First-principles data

the Te–Hf pair (neutral atoms, isolated) (lowest unrestricted SCF solution located) was studied in scalar-relativistic Hartree-Fock (remark: unlike r2SCAN's), where its net unpaired electron count at an internuclear distance of 0.4 Å equals 4, its net unpaired electron count at an internuclear distance of 0.5 Å equals 2, its net unpaired electron count at an internuclear distance of 1 Å equals 2, its net unpaired electron count at an internuclear distance of 1.2 Å equals 4 and its net unpaired electron count at an internuclear distance of 1.5 Å equals 4. Within scalar-relativistic r²SCAN, the Cu–Cd pair (neutral atoms, isolated) (lowest unrestricted SCF solution located) is found to have a net unpaired electron count at an internuclear distance of 2.2 Å of 1 and a net unpaired electron count at an internuclear distance of 2.4 Å of 1. the Kr–La pair (neutral atoms, isolated) (lowest unrestricted SCF solution located) was studied in scalar-relativistic r²SCAN, where its net unpaired electron count at an internuclear distance of 0.8 Å equals 1, its net unpaired electron count at an internuclear distance of 0.9 Å equals 1, its net unpaired electron count at an internuclear distance of 1 Å equals 1, its net unpaired electron count at an internuclear distance of 1.1 Å equals 1, its net unpaired electron count at an internuclear distance of 1.2 Å equals 3 and its net unpaired electron count at an internuclear distance of 1.3 Å equals 1. an isolated pair of neutral Mn and Ta atoms (lowest electronic state found, spin-unrestricted) was studied in scalar-relativistic CCSD(T) (remark: unlike r2SCAN's), where its net unpaired electron count at an internuclear distance of 0.4 Å equals 2 and its net unpaired electron count at an internuclear distance of 0.7 Å equals 0.00. the B–Mn pair (neutral atoms, isolated) (lowest unrestricted SCF solution located) was studied in scalar-relativistic PBE0 (remark: unlike r2SCAN's), where its net unpaired electron count at an internuclear distance of 1.5 Å equals 2. the Zr–Os pair (neutral atoms, isolated) (lowest unrestricted SCF solution located) was studied in scalar-relativistic r²SCAN, where its net unpaired electron count at an internuclear distance of 0.35 Å equals 0.00, its net unpaired electron count at an internuclear distance of 0.4 Å equals 2, its net unpaired electron count at an internuclear distance of 0.45 Å equals 2, its net unpaired electron count at an internuclear distance of 0.5 Å equals 2, its net unpaired electron count at an internuclear distance of 0.6 Å equals 2 and its net unpaired electron count at an internuclear distance of 0.7 Å equals 2. the B–As pair (neutral atoms, isolated) (lowest unrestricted SCF solution located) was studied in scalar-relativistic r²SCAN, where its net unpaired electron count at an internuclear distance of 1.5 Å equals 0.00 and its net unpaired electron count at an internuclear distance of 1.6 Å equals 2. the Cl–Rh pair (neutral atoms, isolated) (lowest unrestricted SCF solution located) was studied in scalar-relativistic r²SCAN, where its net unpaired electron count at an internuclear distance of 0.6 Å equals 0.00, its net unpaired electron count at an internuclear distance of 0.7 Å equals 0.00, its net unpaired electron count at an internuclear distance of 0.8 Å equals 0.00, its net unpaired electron count at an internuclear distance of 0.9 Å equals 0.00, its net unpaired electron count at an internuclear distance of 1 Å equals 2 and its net unpaired electron count at an internuclear distance of 1.1 Å equals 2. Within scalar-relativistic ωB97M-V, the Ti–Re pair (neutral atoms, isolated) (lowest unrestricted SCF solution located) (remark: unlike r2SCAN's) is found to have a net unpaired electron count at an internuclear distance of 0.35 Å of 1. Within scalar-relativistic PBE0, the Pd–Os pair (neutral atoms, isolated) (lowest unrestricted SCF solution located) (remark: unlike r2SCAN's) is found to have a net unpaired electron count at an internuclear distance of 1.4 Å of 0.00 and a net unpaired electron count at an internuclear distance of 1.6 Å of 2. the Li–Ba pair (neutral atoms, isolated) (lowest unrestricted SCF solution located) was studied in scalar-relativistic r²SCAN, where its net unpaired electron count at an internuclear distance of 0.8 Å equals 3, its net unpaired electron count at an internuclear distance of 0.9 Å equals 3, its net unpaired electron count at an internuclear distance of 1 Å equals 3, its net unpaired electron count at an internuclear distance of 1.1 Å equals 3, its net unpaired electron count at an internuclear distance of 1.2 Å equals 3 and its net unpaired electron count at an internuclear distance of 1.3 Å equals 3. Within scalar-relativistic r²SCAN, an isolated pair of neutral Al and Cu atoms (lowest electronic state found, spin-unrestricted) is found to have a net unpaired electron count at an internuclear distance of 0.2 Å of 0.00, a net unpaired electron count at an internuclear distance of 0.25 Å of 2, a net unpaired electron count at an internuclear distance of 0.3 Å of 2, a net unpaired electron count at an internuclear distance of 0.35 Å of 2, a net unpaired electron count at an internuclear distance of 0.4 Å of 2 and a net unpaired electron count at an internuclear distance of 0.45 Å of 2. Within scalar-relativistic ωB97M-V, the Sc–Kr pair (neutral atoms, isolated) (lowest unrestricted SCF solution located) (remark: unlike r2SCAN's) is found to have a net unpaired electron count at an internuclear distance of 1.1 Å of 3 and a net unpaired electron count at an internuclear distance of 1.2 Å of 1. the Sc–Nb pair (neutral atoms, isolated) (lowest unrestricted SCF solution located) was studied in scalar-relativistic r²SCAN (remark: spin-contaminated, so the true ground state's may differ), where its net unpaired electron count at an internuclear distance of 0.25 Å equals 2, its net unpaired electron count at an internuclear distance of 1.2 Å equals 0.00, its net unpaired electron count at an internuclear distance of 1.3 Å equals 0.00, its net unpaired electron count at an internuclear distance of 1.4 Å equals 0.00, its net unpaired electron count at an internuclear distance of 1.5 Å equals 0.00 and its net unpaired electron count at an internuclear distance of 1.6 Å equals 0.00. Within scalar-relativistic CCSD(T), the F–Nb pair (neutral atoms, isolated) (lowest unrestricted SCF solution located) (remark: unlike r2SCAN's) is found to have a net unpaired electron count at an internuclear distance of 0.7 Å of 0.00, a net unpaired electron count at an internuclear distance of 1.1 Å of 2, a net unpaired electron count at an internuclear distance of 1.2 Å of 2 and a net unpaired electron count at an internuclear distance of 1.5 Å of 2. Within scalar-relativistic LDA, the Tc–Ir pair (neutral atoms, isolated) (lowest unrestricted SCF solution located) (remark: unlike r2SCAN's) is found to have a net unpaired electron count at an internuclear distance of 0.35 Å of 2 and a net unpaired electron count at an internuclear distance of 0.6 Å of 4. Within scalar-relativistic r²SCAN, the Sc–Xe pair (neutral atoms, isolated) (lowest unrestricted SCF solution located) is found to have a net unpaired electron count at an internuclear distance of 0.25 Å of 3, a net unpaired electron count at an internuclear distance of 0.4 Å of 1, a net unpaired electron count at an internuclear distance of 0.45 Å of 1, a net unpaired electron count at an internuclear distance of 0.5 Å of 1, a net unpaired electron count at an internuclear distance of 0.6 Å of 1 and a net unpaired electron count at an internuclear distance of 0.7 Å of 1. Within scalar-relativistic r²SCAN, the Sb–Os pair (neutral atoms, isolated) (lowest unrestricted SCF solution located) is found to have a net unpaired electron count at an internuclear distance of 1.1 Å of 1, a net unpaired electron count at an internuclear distance of 1.2 Å of 1, a net unpaired electron count at an internuclear distance of 1.3 Å of 1, a net unpaired electron count at an internuclear distance of 1.4 Å of 1, a net unpaired electron count at an internuclear distance of 1.5 Å of 1 and a net unpaired electron count at an internuclear distance of 1.6 Å of 1. an isolated pair of neutral Sn and Sb atoms (lowest electronic state found, spin-unrestricted) was studied in scalar-relativistic r²SCAN, where its net unpaired electron count at an internuclear distance of 2.4 Å equals 1. Within scalar-relativistic CCSD(T), the B–Al pair (neutral atoms, isolated) (lowest unrestricted SCF solution located) (remark: unlike r2SCAN's) is found to have a net unpaired electron count at an internuclear distance of 0.7 Å of 0.00, a net unpaired electron count at an internuclear distance of 0.8 Å of 0.00 and a net unpaired electron count at an internuclear distance of 0.9 Å of 0.00. the Ir–Bi pair (neutral atoms, isolated) (lowest unrestricted SCF solution located) was studied in scalar-relativistic r²SCAN, where its net unpaired electron count at an internuclear distance of 1.1 Å equals 2, its net unpaired electron count at an internuclear distance of 1.2 Å equals 2, its net unpaired electron count at an internuclear distance of 1.3 Å equals 2, its net unpaired electron count at an internuclear distance of 1.4 Å equals 2, its net unpaired electron count at an internuclear distance of 1.5 Å equals 0.00 and its net unpaired electron count at an internuclear distance of 1.6 Å equals 0.00. the As–Rh pair (neutral atoms, isolated) (lowest unrestricted SCF solution located) was studied in scalar-relativistic r²SCAN, where its net unpaired electron count at an internuclear distance of 0.7 Å equals 2, its net unpaired electron count at an internuclear distance of 0.8 Å equals 2, its net unpaired electron count at an internuclear distance of 0.9 Å equals 2, its net unpaired electron count at an internuclear distance of 1 Å equals 2, its net unpaired electron count at an internuclear distance of 1.1 Å equals 2 and its net unpaired electron count at an internuclear distance of 1.2 Å equals 2. Within scalar-relativistic Hartree-Fock, an isolated pair of neutral Pd and Te atoms (lowest electronic state found, spin-unrestricted) (remark: unlike r2SCAN's) is found to have a net unpaired electron count at an internuclear distance of 0.35 Å of 4, a net unpaired electron count at an internuclear distance of 0.5 Å of 2 and a net unpaired electron count at an internuclear distance of 0.7 Å of 2. the S–V pair (neutral atoms, isolated) (lowest unrestricted SCF solution located) was studied in scalar-relativistic MP2 (remark: unlike r2SCAN's), where its net unpaired electron count at an internuclear distance of 0.2 Å equals 1, its net unpaired electron count at an internuclear distance of 0.8 Å equals 1, its net unpaired electron count at an internuclear distance of 0.9 Å equals 1, its net unpaired electron count at an internuclear distance of 1.3 Å equals 1 and its net unpaired electron count at an internuclear distance of 1.4 Å equals 1.